Simulation summary

r²SCAN predicts that Rb2Sb2STeSe2 (space group P1) has a me* of 0.50 m_0.

r²SCAN predicts that Ga3AlAsSb3 (space group Pmm2) has a me* of 0.13 m_0.

optB86b-vdW gives Ag2GeS4Sr (space group I222) a me* of 0.25 m_0.

HSE predicts that Al2As4Ga5Sb3 (space group R3m) (remark: doubtful: the gap is so narrow that the bands may be inverted) has a me* of 0.06 m_0.

r2SCAN+D3(BJ)-ATM gives Na2O5Sn2 (space group C2/m) a me* of 0.33 m_0.

r²SCAN predicts that RbCsPdC2 (space group P3m1) has a me* of 0.52 m_0.

mBEEF predicts that Be4SeTe3 (space group P-4m2) has a me* of 0.39 m_0.

r2SCAN+D4 predicts that CaF6Si (space group Fm-3m) has a me* of 0.63 m_0.

HSE predicts that H8PdPtSr2 (space group C2/m) has a me* of 0.32 m_0.

GGA-PBEsol gives CdGa4O8Zn (space group F-43m) a me* of 0.21 m_0.

HSE predicts that LiKSO4 (space group I-4) has a me* of 0.63 m_0.

optB88-vdW predicts that AuLaO3 (space group P2_1/m) (remark: doubtful) has a me* of 1.81 m_0.

GGA-PBEsol gives BaFLiS (space group P4/nmm) a me* of 0.70 m_0.

DFT-LDA predicts that CdIn2Se2Te2 (space group C2) has a me* of 0.07 m_0.

HSE predicts that AlAs5Ga2In2 (space group Imm2) has a me* of 0.06 m_0.

r2SCAN+D3(BJ)-ATM predicts that InGaV2O8 (space group C2/m) has a me* of 3.19 m_0.

DFT-LDA gives Ag2SrI4 (space group C2/m) a me* of 0.27 m_0.

PBEsol+U gives TaSbV2O10 (space group Amm2) (remark: doubtful) a me* of 2.44 m_0.

r²SCAN gives ordered Ba0.5Ca0.5O (space group P6_3/mmc) a me* of 0.71 m_0.

GGA-PBEsol gives Cs2AgRhF6 (space group Fm-3m) a me* of 0.89 m_0.

r2SCAN+rVV10 predicts that In3S2Te (space group C2/m) has a me* of 0.15 m_0.

r²SCAN predicts that Li2SnSrTe4 (space group I-42m) has a me* of 0.32 m_0.

r2SCAN-L predicts that Ag2S2SeSiTeZn (space group Cm) has a me* of 0.16 m_0.

HSE06+D3(BJ) predicts that Cl3CuZn (space group Cmc2_1) has a me* of 0.36 m_0.